| formula | symmetry | case | theory | result |
|---|---|---|---|---|
| Sn4PtS9Se | Cm | ultrathin sheet, 2-layer | r²SCAN+D3(BJ) | cleavage energy 0.32 J/m² |
| Ni2InSn2(100) surface | Pmmn | film thickness 6.6 Å | r²SCAN+rVV10 | density of states within about 0.2 eV of the Fermi level 0.490 states/eV per atom |
| MgNi6In5(100) surface | C2/m | film thickness 13.1 Å | r2SCAN meta-GGA | work function 4.59 eV |
| La9Al3O2 | P-3m1 | C substituting for O, 1 in 4 | r²SCAN+D3(BJ)-ATM | density of states within about 0.4 eV of the Fermi level 0.810 states/eV per atom |